According to transition-state theory on r2SCAN+rVV10, the reaction HfCpCl3 → Hf(C5H5)Cl2* + Cl* (HfCpCl3 = trichloro(cyclopentadienyl)hafnium) at a full inhibitor layer of acetic acid (bound by AcOH → C2H3O2* + ½ H2; 7.6 per nm²) on clean Ru(0001) surface (1.57 nm² cell, gas at 10 Pa) (remark: not checked against measurements; from a constrained structure, not a true saddle; the final products' energy is unknown; the inhibitors move aside, over an unknown barrier; with estimated vibrations) has a log10 of the net rate per site in s⁻¹ at 150 °C, ignoring competing reactions of -62.2, a log10 of the net rate per site in s⁻¹ at 250 °C, ignoring competing reactions of -50.7 and a log10 of the net rate per site in s⁻¹ at 350 °C, ignoring competing reactions of -42.9.

At the PBE0-D3(BJ)//ωB97X-D3(BJ) level, gaseous ReF (name: rhenium monofluoride) (remark: not checked against measurements) shows a vertical detachment energy (VDE) of the anion of 1.54 eV.

At the PBEsol ΔSCF on r2SCAN+rVV10 geometries level, an F atom (bonded to C; one of 3 alike) of intact adsorbed CF3COOH on hydroxylated α-Al<sub>2</sub>O<sub>3</sub>(0001) surface with 15.3 bridging OH groups per nm² (coverage 0.73 per nm²) (remark: its lab check passed, but had no case like this; partly dissociated, with a bond stretched by over 18%) shows a F 1s binding energy (referenced to the vacuum level of the adsorbate-free surface, calibrated to one measured line) of 692.60 eV.

At the HISS level, an indium–oxygen divacancy in InGaZnO<sub>4</sub> (space group P2/m) (with its cations ordered, on the In site with 6 O neighbours at a mean 2.19 Å and the O site with 3 In + 1 Zn neighbours at a mean 2.12 Å, net spin 1 μB at charge +2 and 2 μB at charge +1, in a metastable form at charge +2) (remark: may be a broken-symmetry spin state; one charge is never the lowest (negative U); from an extrapolated curve; such barriers missed their lab check, and real ones can be far lower) shows a classical barrier for hole capture at charge state +1 (configuration-coordinate diagram) of 0.15 eV and a Marcus barrier for hole capture in charge state +1 of 0.16 eV.

According to r2SCAN+rVV10, the reaction Si-O + H2O → Si-OH + H-O of one molecule with one Si-O bond in amorphous SiOCN with 11% H (modelled as Si40O40N18C10H14) (at one 1.62 Å bond picked as typical, with the attacked Si bonded to 3 O and 1 N, and the leaving O to 2 Si at an angle of 120° to the bond, in the product) (remark: the glass is a bond-switching model; the attacked bond doesn't fully break) has a net atomic charge on the attacked Si (Bader) of 3.22 e, an atoms-in-molecules (AIM) net charge of the leaving oxygen of -1.53 e, a net atomic charge of the molecule's O from Bader analysis of -1.41 e and a QTAIM charge of the transferred H atom of 0.67 e.

According to DFT (r2SCAN), aluminum diffusing by the vacancy mechanism in ZrN (space group Fm-3m) (on Zr's site, paired with a vacancy of Zr) (remark: not checked against measurements) has a solute–vacancy binding enthalpy at 0 K (positive when the pair is bound) of 0.30 eV.

At the ωB97M-V/SMD//B3LYP-D4 with 12 explicit outer waters level, the reaction [Cu(H<sub>2</sub>O)<sub>4</sub>]⁺ + C<sub>3</sub>H<sub>10</sub>N<sub>2</sub> ⇌ [Cu(C<sub>3</sub>H<sub>10</sub>N<sub>2</sub>)(H<sub>2</sub>O)]⁺ + 3 H<sub>2</sub>O in water (ligand, in any protonation state: 1,3-diaminopropane) (remark: this method missed its lab check; the method's mean absolute error on like measurements is 1.8 log units) shows a log10 of the association constant at 25 °C of 7.2 and a standard Gibbs free energy of reaction at 25 °C of -40.8 kJ/mol.

According to DFT-PBEsol, anatase-type TiO<sub>2</sub> with Ti-site co-doping by 1 Y and 1 V per 8 formula units (lowest arrangement found, stress-free, space group Cm, the ideal anatase cell's axes a ≤ b) (remark: not checked against measurements; functionals give different space groups; the cell is polar, so this may be a frozen ferroelectric's response; includes local shifts around the defects) has an ionic polarisation (point-charge model, formal valences) of 7.0 μC/cm².

At the RPBE//rev-vdW-DF2 level, an adlayer of SiH3 on Ni-terminated δ-Ni2Si(100) (axes b < a < c) (1.05 nm² cell) (remark: not checked against measurements; at best metastable in rev-vdW-DF2) shows a mean formation energy per adsorbate at 6.7 per nm², against SiH<sub>4</sub>(g) and H<sub>2</sub>(g) of -0.29 eV.

At the LAK on r2SCAN geometries level, an O atom (bonded to 2 Ga and 1 Zn; to 3 Ga without the defect; 3.89 Å from the defect) at interstitial H (charge +1; as a hydroxyl; nearest metals Ga at 2.5 Å, Ga at 2.5 Å, Zn at 2.5 Å, Zn at 2.5 Å and Ga at 2.6 Å) in amorphous gallium-zinc oxide (5:1 Ga:Zn) (remark: such values missed their lab check; a learned potential made the glass; includes a lasting rearrangement of the glass; the sign means little, as η is near 1) shows a ¹⁷O NMR quadrupolar coupling parameter C_Q of -4.72 MHz.

According to HSE06 on r2SCAN+rVV10 geometries, antipolar Hf<sub>0.5</sub>Zr<sub>0.5</sub>O<sub>2</sub> (orthorhombic, Pbca, No. 61) with site occupancies of 12.5% Nb (cation) and 6.25% N (anion) (stress-free, one quasi-random Hf14Zr14Nb4O60N4 cell) (remark: not checked against measurements) has an energy referenced to the polar Pca21 structure of 0.0 meV per formula unit.

According to transition-state theory on ωB97M-V//r2SCAN+rVV10, the reaction Mo(CO)5* + H2 → Mo(CO)4(H2)* + CO on amorphous SiO2 (4.1 OH/nm²) after the reaction Mo(CO)6 → Mo(CO)5* + CO (1.45 nm² cell, gas at 10 Pa) (remark: not checked against measurements; a higher saddle may lie on the way; an unconfirmed saddle; from a constrained structure, not a true saddle; one patch of a glass that a learned potential made; the slab has a lower form) has a log10[k(250 °C)/s⁻¹] for the adsorbed precursor state reacting of 0.7.